Calculated properties

## a C vacancy near the interface of SiO2 on 4H-SiC(1-100), 3.8 Å into the 4H-SiC from interface 2, at a site bonded to 4 Si
DFT (r2SCAN) results
remark: one site in one model; the same calculation in HSE06 missed its lab check
Hubbard U of the defect level, U_eff, with q = +1 as the middle charge state: 0.27 eV
Hubbard U of the defect level, U_eff, with q = 0 as the middle charge state: 1.01 eV
Hubbard U of the defect level, U_eff, with q = -1 as the middle charge state: 0.06 eV